Computed values

Compound; Space group; Method; Result
BaThV2O8; P-3m1; r2SCAN+SOC; Eg (r2SCAN+SOC) 3.98 eV
Ag2AuIn; F-43m; DFT-r2SCAN; "In 5p electron count per atom (filled states) 2.6; band center ε_5p − EF of occupied In states -3.51 eV"
Hf4NbC5; I4/m; DFT-r2SCAN; elastic stiffness C16 10.0 GPa
Rb3RuO5; P3121; DFT-r2SCAN; "conduction-band density-of-states effective mass 13 m₀; conduction-band effective DOS at room temperature 1.2e+21 cm⁻³; E(next same-spin CB) − E(lowest CB) 0.00 eV; separation between the spin-up and spin-down conduction band minima 0.00 eV; valence band DOS mass 13 m₀; valence band effective density of states Nv at room temperature 1.2e+21 cm⁻³"